1. tetragonal ThTc2Si2 in I4/mmm: DFT (r2SCAN) phonon-limited resistivity along the most conductive direction at 300 K 33.80 μΩ cm, electrical resistivity anisotropy ratio (max/min) 1.26, ρph(77 K) from Ziman's formula with r2SCAN 6.98 μΩ cm, phonon-limited temperature coefficient of resistivity α (r2SCAN, 300 K) 0.361 % per K, τ_Drude (300 K, r2SCAN) 6.1 fs, Drude plasma frequency calculated with r2SCAN 4.51 eV
2. tetragonal CsBr3F in P4/mmm: optB86b-vdW atomic volume 34.5 Å³/atom
3. monoclinic strontium tetrafluoroberyllate in P21/c, temperature: 300: Boltzmann equation in PET-MAD, on a structure that the potential relaxed and DFT didn't off-diagonal fraction κOD/κL at 300 K (phonon Boltzmann transport, MLFF) 47 %, MLIP-BTE ratio of four-phonon to total scattering for heat-conducting modes at T = 300 K 15 %, phonon MFP at 50% of cumulative κL at 300 K from the Boltzmann transport equation with an MLIP 2.0 nm
4. NdOsRhB2 in Fdd2: DFT-PBEsol mean linear thermal expansion coefficient at 300 K (full QHA, PBEsol) 5.4 ppm/K, magnitude ratio of negative to positive mode contributions to the CTE at 300 K (PBEsol) 0.0 %, magnitude of the PBEsol mean coefficient of linear thermal expansion αL at 300 K 5.3 ppm/K